formula & space group & system & method & remark & result \\
\hline
amorphous SiO$_2$ slab with an areal density of 4.1 OH per nm² & - & etch step (*O)SiF3 + H2O(g) → *OH + SiF3(OH)(g) (H2O breaking the last Si-O back bond; once the site has reacted with 1 HF), initial first coordination shell of one Si: F at 1.56, 1.57, 1.57 Å and O at 1.59 Å, in-plane cell area 1.45 nm² & transition-state theory on RPBE//r2SCAN+rVV10 & r2SCAN+rVV10 missed its lab check on barriers; a higher saddle may lie on the way; one patch of a glass that a learned potential made; one site of one small amorphous model; the surface is metastable, as it has a lower form & log10 of the gas-surface reaction rate per open site in s⁻¹ at 1 Torr and 250 °C, gas phase as the initial state -6.6; log10 of the gas-surface reaction rate per open site in s⁻¹ at 1 Torr and 600 °C, gas phase as the initial state -3.1; log10 of the kinetic constant in s⁻¹ for the adsorbed molecule passing over the barrier at 25 °C -8.1; log10 of the kinetic constant in s⁻¹ for the adsorbed molecule passing over the barrier at 250 °C 0.6; log10 of the kinetic constant in s⁻¹ for the adsorbed molecule passing over the barrier at 600 °C 5.2 \\
the gas-phase dissociative ionization e⁻ + Hf(vinyl)(OMe)3 → Hf(OMe)3 + C2H3⁺ + 2 e⁻ & - & - & r2SCAN-D4//ωB97X-D3(BJ) & not checked against measurements & thermochemical threshold at 0 K 12.23 eV \\
clean (010) surface of orthorhombic NiSi (Pnma, b < a and b < c) & - & reaction SiMe3(NMe2) → SiMe3* + NMe2* (SiMe3(NMe2) = (dimethylamino)trimethylsilane), slab cell with a surface area of 1.13 nm² & r2SCAN+rVV10 & the slab has a lower form & d$_{TS}$(Si–N) of the bond cleaved in the reaction 2.23 angstrom; lower limit on the imaginary-mode wavenumber at the TS 133 cm⁻¹ \\
Hf$_{0.5}$Zr$_{0.5}$O$_2$:Sb (Pca2₁, 12.5% cation-site substitution, 3.12% of O sites vacant for charge balance) & - & cell and ions relaxed to zero stress, single Hf$_{14}$Zr$_{14}$Sb$_4$O$_{62}$ SQS cell & r²SCAN & not checked against measurements & average high-frequency dielectric constant ε$_∞$ 5.04 \\
hydrogen-passivated Si(100)-2×1 surface with a single H on every dimer atom & - & C atom (in C13H17HfO; bonded to 3 H and C; 6.1 Å above the adsorbate-free surface's top heavy atom) of the adsorbed product of the step Si-H* + Hf(MeCp)2Me(OMe) → Si-Hf(MeCp)2(OMe)* + CH4, surface concentration Γ = 0.85 nm⁻² & PBEsol ΔSCF on r2SCAN+rVV10 geometries & its lab check passed, but had no case like this; the product may have lower forms & C 1s binding energy (referenced to the vacuum level of the adsorbate-free surface, calibrated to one measured line) 290.64 eV \\
zinc-blende GaAs & F-43m & Rh on Ga's site & DD-RSH-CAM & - & shortest Rh–As separation, defect charge -2 2.37 angstrom; off-center displacement of Rh (charge state -2) 0.24 angstrom \\
an adlayer of atomic Cu on Cu(111) & - & 0.9 nm² cell & rev-vdW-DF2 & lies above a mixture of thinner and denser layers in rev-vdW-DF2 & φ (coverage 4.4 nm⁻²) 4.57 eV; average QTAIM (Bader) charge per adsorbate at 4.4 nm⁻² 0.01 e; φ (coverage 6.7 nm⁻²) 4.50 eV; average QTAIM (Bader) charge per adsorbate at 6.7 nm⁻² 0.00 e; φ (coverage 8.9 nm⁻²) 4.66 eV; average QTAIM (Bader) charge per adsorbate at 8.9 nm⁻² -0.01 e \\
Cu$_3$Al & No. 59 & Cl$_{Cu}$ defect, 4e Cu sublattice, a axis shorter than b axis & r2SCAN + defect scattering theory & not checked against measurements & average residual resistivity per at.% over crystal directions, dilute limit 15.8 μΩ cm per at.%; residual resistivity increase per at.% of defects along [100], dilute limit 11.8 μΩ cm per at.%; residual resistivity increase per at.% of defects along [010], dilute limit 17.8 μΩ cm per at.%; dilute-limit defect resistivity per at.% for current along c 17.8 μΩ cm per at.% \\
bixbyite diindium trioxide & - & (V$_{In}$–Ga$_{In}$) defect complex, charge -3, on the In site with 6 O at 2.18 Å and the In site with 6 O at 2.13 to 2.23 Å, atom: Ga with 6 O at 1.87 to 2.21 Å, part of the defect & r2SCAN ΔSCF & such values missed their lab check, which had only other elements & Ga 2p BE shift referenced to the gallium-on-indium defect with charge 0 -0.92 eV; initial-state Ga 2p binding-energy shift with respect to the Ga_In defect with charge 0 -0.91 eV; final-state screening term in ΔE$_B$(Ga 2p) relative to Ga_In(q = 0) -0.01 eV \\
clean (100) surface of tungsten & - & one impact of a neutral 25 eV He atom, perpendicular impact on a slab at 0 K, lateral offsets of 1.36 Å from an uppermost W and 1.23 Å from W lying 1.5 Å below the top, depth positive below the highest host atom & r2SCAN molecular dynamics & one trajectory, not a mean & increase in potential energy at t = 0.4 fs 0.03 eV; increase in potential energy at t = 2.2 fs 0.13 eV; increase in potential energy at t = 4.1 fs 0.37 eV; increase in potential energy at t = 6 fs 1.10 eV; increase in potential energy at t = 8 fs 3.56 eV; increase in potential energy at t = 10 fs 5.39 eV \\
the 180° domain wall on (11-20) in wurtzite BN & - & the armchair inversion boundary, at -4% biaxial strain across the polar axis & GGA-PBEsol & not checked against measurements & domain wall energy density 1127.2 mJ/m²; Peierls energy barrier for one-step translation of the whole domain wall 1059.8 mJ/m²; polarization change across the domain wall 458.7 μC/cm² \\
gas-phase reaction MnCp(vtms)(CO)2 → MnCp(CO)2 + SiMe3(vinyl) & - & vtms: vinyltrimethylsilane & a collision-limit estimate on ωB97M(2)//PBE0-D3(BJ) & not checked against measurements; far from the other functionals; a ground state's spin is unsure & maximum possible log10 k∞ at 200 °C, k∞ in s⁻¹ -5.4; maximum possible log10 k∞ at 300 °C, k∞ in s⁻¹ -0.8; maximum possible log10 k∞ at 400 °C, k∞ in s⁻¹ 2.5 \\
first transition structure for hydrolytic Si–N bond scission aided by HF in Si(NH$_2$)$_3$-NHSiH$_3$ (a molecular model of silicon nitride) in aqueous medium & - & 3 further explicit waters, etchant at 1 mol/L, associative path; at this point: Si-O forms & ωB97M-V/SMD//B3LYP-D4 & - & Wiberg bond order (WBO) of the silicon–nitrogen bond to the leaving group 0.78; charge of the central Si in Knizia's intrinsic atomic orbital scheme 1.73 e; intrinsic atomic orbital (IAO) charge of the departing nitrogen -1.21 e; Wiberg index of the developing Si···O bond 0.20 \\
decomposition of adsorbed Mo(CH$_3$)I$_3$ to adsorbed MoI$_3$ and adsorbed CH$_3$ on the Mo(110) surface & - & - & rev-vdW-DF2 & DFT didn't follow the whole path; the saddle is mainly another motion than the bond's breaking; further bonds break past the saddle & transition-state Mo–C bond length for the bond being broken 2.48 angstrom; imaginary frequency of the transition state (magnitude, rigid slab) 52 cm⁻¹; net QTAIM charge on the adsorbate in the transition state -1.33 e; ZPE correction to E$_a$,fwd -0.01 eV \\
gas-phase dissociative electron attachment e⁻ + S(OH)(OEt) → S(OH)⁻ + OEt & - & - & B2GP-PLYP-D3(BJ)//ωB97X-D3(BJ) & not checked against measurements; a structure keeps a stray imaginary mode & thermochemical threshold at 0 K 1.17 eV \\
second transition state in the aqueous oxidation of the Si-Ge bond of SiH-Ge at a corner of a ten-atom cage cut from silicon and capped with H, as on a (111) face, with Si elsewhere (a cluster model of SiGe) by HO2⁻ & - & 3 further explicit waters, etchant at 1 mol/L, multistep oxidation; at this point: Ge-O forms, Si-Ge breaks and O-O breaks & ωB97M-V/SMD//B3LYP-D4 & - & Wiberg bond order (WBO) of the silicon–germanium bond to the leaving group 0.35; charge of the central Si in Knizia's intrinsic atomic orbital scheme 0.56 e; intrinsic atomic orbital (IAO) charge of the departing germanium -0.15 e \\
gas-phase reaction Zr(NMe2)4(OMe2) → Zr(NMe2)4 + Me2O & - & - & PBE0-D3(BJ) & - & length of the Zr-O bond to the dissociating ligand before dissociation 2.528 angstrom; total Mayer-Wiberg bond order to the leaving ligand 0.16; relaxed stretching force constant of the bond being broken 35 N/m; Bader fragment charge of the leaving ligand before dissociation 0.00 e; D$_e$ to unrelaxed fragments 70 kJ mol⁻¹ \\
dissociative (e,2e) ionization of gas-phase Bi(NH$_2$) to NH$_2$⁺ and neutral Bi & - & - & B2GP-PLYP-D3(BJ)//ωB97X-D3(BJ) & not checked against measurements & thermochemical threshold at 0 K 13.10 eV \\
aluminium arsenide & - & In$_{Al}$ defect, N$_{defect}$ = 1E+20 cm-3, zero defect charge & PBEsol (partly with r2SCAN force constants) + T-matrix and Boltzmann transport & the same calculation in r2SCAN missed its lab check & lattice thermal conductivity at 300 K with a boundary scattering length of 20 nm 6.64 W m⁻¹ K⁻¹; lattice thermal conductivity at 300 K with a boundary scattering length of 100 nm 13.6 W m⁻¹ K⁻¹; lattice thermal conductivity at 300 K with a boundary scattering length of 1000 nm 23.0 W m⁻¹ K⁻¹ \\
single Mo adatom on the Ta_0.75Pb_0.25 top layer of Ta(110) & - & - & GGA-PBEsol & not checked against measurements; the adatom is metastable, as it's lower once it enters or rearranges the surface; the added element's arrangement is assumed & E$_a$ for hopping along the fast-diffusion direction 1.401 eV; adatom–surface atom exchange barrier, E$_{ex}$ 0.707 eV \\
6-atom copper cluster on the bare (110) surface of rutile TiO$_2$ & - & most stable horizontal arrangement & r2SCAN+rVV10 & depends on the slab's thickness & d$_{min}$(Cu-Cu) in the cluster 2.33 angstrom; d$_{min}$(O_surf) 1.95 angstrom; Bader net charge on the supported cluster (positive = electron-deficient) 1.70 e; Σm_Hirshfeld over the cluster atoms (spin only) 0.0 μ_B; E$_{adh}$, frozen free-cluster reference (positive = bound) 5.27 eV \\
indium gallium zinc oxide & No. 10 & (W$_{In}$–Li$_{Zn}$) defect complex, ordered cation distribution, stable (not metastable) configuration for each charge state & r²SCAN & not checked against measurements & defect relaxation volume in charge state +1 at E$_F$ = E$_{VBM}$ -2.5 Å³; defect relaxation volume in charge state +1 at E$_F$ = E$_{CBM}$ 0.7 Å³ \\
non-crystalline Si$_3$N$_4$ with 4.3 surface NH$_2$ and 4.3 surface NH per square nanometer & - & reaction C2H5S2* + H* → ethanedithiol at a full inhibitor layer of 1,2-ethanedithiol (bound by ethanedithiol + NH2* → C2H5S2* + NH3; 3.4 per nm²), slab cell with a surface area of 1.16 nm² & transition-state theory on HSE06-D3(BJ)//r2SCAN+rVV10 & r2SCAN+rVV10 missed its lab check on layers' densities and losses; a lower path may exist; its edge-sharing tetrahedra may be unusually reactive; one patch of a glass that a learned potential made; the adsorbed product is no minimum; the products lie above the transition state; the reference surface relaxed to a lower form; the slab has a lower form; with estimated vibrations & lg(r$_{net}$ / s⁻¹) per site, competing pathways excluded, T = 150 °C -26.0; lg(r$_{net}$ / s⁻¹) per site, competing pathways excluded, T = 250 °C -17.7; lg(r$_{net}$ / s⁻¹) per site, competing pathways excluded, T = 350 °C -12.1; lg(r$_{net}$ / s⁻¹) per site, competing pathways excluded, T = 450 °C -8.1 \\
interstitial O in a stack of orthorhombic Hf0.5Zr0.5O2 between TiN(111) electrodes & - & 1.4 Å from the electrode's outer plane at interface 1, 6.3×10¹³ per cm² & HSE & one site in one model; run without spin & Bader electrons gained by the electrode from the defect -0.79; oxygen Bader charge -1.48 e \\